Computed values

Within r2SCAN ΔSCF on r2SCAN+rVV10 geometries, a Sc atom (bonded to 15 C) of gaseous tris(methylcyclopentadienyl)scandium (Sc(MeCp)3) (molecule in vacuo) (remark: its lab check passed, but lacked some of these elements; its calibration, in a metal, may not carry over; less sure for a transition metal in a compound) is found to have a core-level Sc 2p3/2 binding energy (from the vacuum level, calibrated to one measured line) of 405.38 eV.